Task: estimate the optB88-vdW//rev-vdW-DF2 result for cyclo-C(CHCH3)CHCHCHCH adsorbed on the Al/Ir-terminated IrAl(110) surface (remark: the same calculation in rev-vdW-DF2 missed its lab check).
Answer: ΔE_ads (negative for stable adsorption) -2.21 eV and formation energy relative to CH4(g) and H2(g) 6.00 eV

Q: What does DFT-r2SCAN give for trivalent Si center back-bonded to two Si atoms and one O atom near the Si(001)/HfO2 interface (0.6 Å into the Si from interface 2, the lower (001) face of Si against HfO2, total charge 0, reaction: Si• + H2 → Si-H + H) (remark: one path at one site in one model; the released atom ends up bonded, not free; the same calculation in HSE06 missed its lab check)?
A: The ΔE_IS vs. DB⁰ + H2(g) is 0.20 eV, the E_TS relative to neutral DB + H2(g) is 0.88 eV, the FS energy referenced to the separated reactants, neutral dangling bond and gas-phase H2 is 0.18 eV and the reaction energy at infinite separation of reactants and products is 1.06 eV.